We ran hybrid DFT (HSE06) on Ag₂CdGeS₄(100) (#121) (8.4 Å thick film) and found that its VBM depth below vacuum is 6.5 eV.
We ran hybrid DFT (HSE06) on Ge substituting for Si in WSi (P4/nmm) (1 in 16) and found that its substitution energy is 0.8 eV.